Crystal, Case, Theory, N↑ − N↓ in the atom's Voronoi cell [electrons]
Si, "substitutional Ta impurity (Ta_{Si}), charge -1, spin 1, about Td symmetry, nucleus: Si with 4 Si at 2.35 to 2.36 Å, 7.72 Å from the atom with the most spin, mean of 12 alike", HSE06 hybrid DFT, 0.002